r2SCAN run on LaMgAg2 (R-3m) finished: 450 nm reflectance = 47 %, 550 nm reflectance = 55 %, 633 nm reflectance = 61 %, 650 nm reflectance = 61 %
r2SCAN run on orthorhombic ScTi2N3 (Immm) finished: interband imaginary permittivity ε″ at 0.5 eV = 22, interband imaginary permittivity ε″ at 0.75 eV = 32, interband imaginary permittivity ε″ at 1 eV = 7.8, interband imaginary permittivity ε″ at 1.25 eV = 3.5, interband imaginary permittivity ε″ at 1.5 eV = 2.1, interband imaginary permittivity ε″ at 2 eV = 1.2
HSE06 run on monoclinic Ba7Ca2Mn3Cr2O20 (C2/m) finished: calculated Eg = 2.23 eV
r²SCAN+rVV10 run on triclinic C10H9Cl2N3Zn (P-1) finished: hole eff. mass (16° from [1−10]) = 4.5 m₀, mh at 21° to [100] = 7.5 m₀, hole effective mass mh* at 2° from the (001) normal = 44 m₀
r²SCAN+U run on orthorhombic CeGd2TaO7 (Cmcm) finished: shortest Ta–O distance = 1.98 Å, shortest Gd–O distance = 2.22 Å, shortest Ce–O distance = 2.38 Å
r²SCAN+rVV10 run on monoclinic TlIn2GaCl4 (P2/m) finished: calculated Eg = 1.51 eV
r2SCAN run on tetragonal LaScSn (P4/nmm) finished: average partial charge on lanthanum by Bader partitioning = 1.23 e, average partial charge on scandium by Bader partitioning = 1.16 e, average partial charge on tin by Bader partitioning = -2.39 e
r²SCAN+U run on monoclinic NiTi2O2(PO4)2 (P2_1/c) finished: enthalpy of formation = -2.71 eV/atom
r2SCAN run on Sc2Cu2P3 (C2/m) finished: 450 nm reflectance = 44 %, 550 nm reflectance = 48 %, 633 nm reflectance = 50 %, 650 nm reflectance = 49 %
r2SCAN run on tetragonal Mg5RhIn2 (I4/mmm) finished: average Bader volume of Mg = 7.4 Å3, average Bader volume of Rh = 54.5 Å3, average Bader volume of In = 33.7 Å3
r2SCAN run on Nb14WFe (Cmmm) finished: Nb 4d orbital occupancy per atom = 4.2, EF-referenced center of mass of the occupied Nb 4d partial DOS = -1.75 eV, W 5d orbital occupancy per atom = 5.0, EF-referenced center of mass of the occupied W 5d partial DOS = -2.00 eV, Fe 3d orbital occupancy per atom = 6.7, EF-referenced center of mass of the occupied Fe 3d partial DOS = -2.24 eV
r²SCAN+rVV10 run on tetragonal MgIn2Bi (P4/mmm) finished: optical absorption per unit volume of a small spherical particle in water between 400 and 700 nm = 8.6 μm²/μm³, optical absorption per unit volume of a small spherical particle in water between 700 and 1350 nm = 2.7 μm²/μm³
r2SCAN run on orthorhombic ScZr2 (Cmcm) finished: Sc 3d orbital occupancy per atom = 1.8, EF-referenced center of mass of the occupied Sc 3d partial DOS = -1.09 eV, Zr 4d orbital occupancy per atom = 3.2, EF-referenced center of mass of the occupied Zr 4d partial DOS = -1.20 eV
r²SCAN with spin–orbit coupling run on Mn2Pd5Sn (Pbam) finished: anisotropy constant K = 0.16 MJ/m³, magnetocrystalline energy = 0.064 meV per magnetic atom
r²SCAN+U run on Gd2Ni2O5 (P4/mmm) finished: CBM effective mass = 0.89 m₀
r²SCAN+rVV10 run on tetragonal Ac2BiN (P4/nmm) finished: cell volume per atom = 30.6 Å³/atom